Calculated properties

formula, space group, system, functional, remark, substitution energy [eV]
ordered Mg0.25Cd0.75Te, "P-43m, No. 215", "point defect Bi_Te, 1 out of 16", r²SCAN+D3(BJ), -, 2.37
In5AlP6, "Pmm2, No. 25", "point defect Hg_In (site 2 of 3), 1 out of 10", WC, doubtful: it includes the strain energy of another functional's geometry, 1.36
Sc9ZrIn2, "P4/mmm, No. 123", "point defect Y_Sc (site 1 of 4), 1 out of 18", DFT-HSE06, -, 0.36
orthorhombic ruthenium diboride, -, "point defect Ga_Ru, 1 out of 8", r²SCAN+SOC, -, 3.48
Ta2VRh, "P4_2/mmc, No. 131", "point defect Sc_Ta, 1 out of 16", optB88-vdW, doubtful: it includes the strain energy of another functional's geometry, 0.15
ZrNb3Al2C2, P3m1, "P substituting for C (next to 3 Nb and 3 Zr), 1 in 8", DFT-r2SCAN, -, 1.30
CaNb2Ru3, "P4/mmm, No. 123", "point defect Au_Ru (14-fold site), 1 out of 12", MACE-MPA-0 (machine-learned potential), -, 1.05
Cu3SbS4, Pmn21, "Ge substituting for S (site 3 of 3), 1 in 16", SevenNet-l3i5 (machine-learned potential), -, 0.82
cubic niobium monocarbide, -, "point defect Sb_Nb, 1 out of 16", DFT-PBEsol, -, 5.91
TiRuGe, "Pnma, No. 62", "point defect As_Ge, 1 out of 8", r²SCAN+SOC, doubtful: it includes the strain energy of another functional's geometry, -0.50
HfTiSb, "P4/nmm, No. 129", "point defect In_Sb, 1 out of 8", DFT-r2SCAN, -, 1.14
Sc4SnBiN2, P-6m2, "O substituting for N, 1 in 8", DFT-r2SCAN, -, -1.75
CsRb3Cu2P2, "Pm, No. 6", "point defect Ba_Cs, 1 out of 4", rev-vdW-DF2, doubtful: it includes the strain energy of another functional's geometry, 0.04
Cd2ZnSe3, "Imm2, No. 44", "point defect Au_Cd, 1 out of 10", PET-MAD-S 1.6 (machine-learned potential), -, 2.19
Pt3Si, "Pnma, No. 62", "point defect Al_Si, 1 out of 8", DFT-PBEsol, -, -0.50
stannite-type Cu2CdGeTe4, -, "point defect Ag_Cu, 1 out of 8", MACE-MPA-0 (machine-learned potential), -, 0.07
Ni3In, "Pm-3m, No. 221", "point defect Sn_In, 1 out of 8", DFT-PBEsol, -, -0.64
MAX-phase niobium gallium carbide, -, "point defect Ge_C, 1 out of 8", DFT-HSE06, -, 4.39
Sr2NiZn3Ga4, C222, "Pb substituting for Ga (site 1 of 3), 1 in 12", DFT-r2SCAN, -, 0.46
BaRuO4, "P2_1/c, No. 14", "point defect S_O (site 4 of 4), 1 out of 16", DFT-HSE06, -, 1.78
La3PbC, "R-3m, No. 166", "point defect Al_Pb, 1 out of 7", PET-MAD-S 1.6 (machine-learned potential), -, 1.19
In5Ga3Te4Se4, P3m1, "I substituting for Se (site 2 of 4), 1 in 12", HSE06+D3(BJ), doubtful: it includes the strain energy of another functional's geometry, 0.94
fluorite-type PtSn2, Fm-3m, "Ru substituting for Sn, 1 in 16", PET-OMat-S (machine-learned potential), -, 1.69
vacancy-ordered double perovskite cesium tellurium bromide, "Fm-3m, No. 225", "point defect Se_Br, 1 out of 24", PET-OMat-S (machine-learned potential), -, 1.90